GeSi6C7 (space group Imm2, orthorhombic); GW (G₀W₀@PBEsol); calculated band gap E_g 2.03 eV
Cs2Rh2NiS4 (space group Cmme, orthorhombic), (001) plane strained biaxially by -2.4%; r²SCAN0; calculated band gap E_g 1.25 eV
ZrSnS2Se2, 2D form; WC; calculated band gap E_g 0.00 eV
Y2ScAlN4 (space group C2/m, monoclinic), -1% [010] uniaxial strain; DFT-HSE06; calculated band gap E_g 1.28 eV
Pt2Te3 (space group R-3m, rhombohedral); DFT-HSE06; calculated band gap E_g 0.00 eV
C4Se6 (space group P21/c), at 1 GPa; PBE0; calculated band gap E_g 2.42 eV
Pt3CuNiAl3 (space group I4mm, tetragonal), (100) plane strained biaxially by +1%; DFT-r2SCAN; calculated band gap E_g 0.00 eV
InMnGaBr6 (space group P312); DFT (LDA); calculated band gap E_g 0.21 eV
Ni3Rh3Al2 (space group Pmmm, orthorhombic), cell parameters taken from Pt3Rh3Al2; optB88-vdW; calculated band gap E_g 0.00 eV
In4GeO3 (space group I4/mmm); DFT-HSE06; calculated band gap E_g 0.00 eV
orpiment (As2S3) (space group P21/c), +1% biaxial strain in the (010) plane; r²SCAN0; calculated band gap E_g 3.65 eV; vs measured: unstrained As2S3 (monoclinic, P21/c): band gap = 2.5 eV
Mg3PdAu5Zn3 (space group Imm2, orthorhombic), ε = +1.5% along [100], all other strain components zero; DFT-HSE06; calculated band gap E_g 0.00 eV